Simulation summary

HISS predicts that the (101) surface of Sc4NbCo5 (P4/mmm) (12.1 Å film) has a magnetic moment per atom of 0.41 μB/atom.
r2SCAN+D3(BJ)-ATM predicts that FrVTe2 (francium vanadium telluride) (C2/c) has a magnetic moment per atom of 0.50 μB/atom.
LDA predicts that an ultrathin sheet of MnSbTe (P3m1) (number of layers: 1) has a magnetic moment per atom of 0.89 μB/atom.
PBEsol predicts that a thin (110)-oriented layer of intermetallic Sc2FePt (~11 Å thick) has a magnetic moment per atom of 0.20 μB/atom.
PBEsol predicts that a (11-20) slab of rubidium nickel tribromide (RbNiBr3) (P6_3/mmc) (10.9 Å thick film) (remark: not the ground state) has a magnetic moment per atom of 0.40 μB/atom.
HSEsol predicts that the intermetallic TaFe2Pt(100) surface (I-4m2) (3.7 Å thick film) has a magnetic moment per atom of 1.17 μB/atom.
LDA predicts that the intermetallic TaMnPt2(100) surface (I4/mmm) (3.9 Å thick film) has a magnetic moment per atom of 0.99 μB/atom.
BEEF-vdW predicts that the (001) surface of Ti6MoCo5 (Immm) (18.8 Å film) has a magnetic moment per atom of 0.10 μB/atom.
PBEsol predicts that NaPrO2 (sodium praseodymium oxide) (I4_1/amd) has a magnetic moment per atom of 0.50 μB/atom.
HSE06 predicts that a (100) slab of Mn2ZrGe2 (manganese zirconium germanide) (I4/mmm) (7.5 Å thick film) has a magnetic moment per atom of 1.59 μB/atom.
HISS gives a (001) slab of ScFe4As2 (scandium iron arsenide) (P4_2/mnm) (9.3 Å thick film) a magnetic moment per atom of 1.59 μB/atom.
HSE06 gives intermetallic MnRuNiAl (F-43m) a magnetic moment per atom of 1.08 μB/atom.